Simulation summary

NaHgPO4 (Cmcm), at 300 K | r2SCAN | lattice thermal conductivity within one 100 nm grain (a): 1.6 W/(m K) | lattice thermal conductivity within one 100 nm grain (c): 6.5 W/(m K)
BaZn2(PO4)2 (P21/c), at 300 K | r2SCAN | lattice thermal conductivity within one 100 nm grain (a): 1.1 W/(m K) | lattice thermal conductivity within one 100 nm grain (b): 1.1 W/(m K) | lattice thermal conductivity within one 100 nm grain (c): 1.2 W/(m K)
BaAgB9O15 (R3c), at 300 K | r2SCAN | lattice thermal conductivity within one 100 nm grain (c): 3.5 W/(m K)
ZnNiP4O12 (C2/c), at 300 K | r2SCAN+U | lattice thermal conductivity within one 100 nm grain (a): 1.7 W/(m K) | lattice thermal conductivity within one 100 nm grain (b): 2.1 W/(m K) | lattice thermal conductivity within one 100 nm grain (c): 1.7 W/(m K)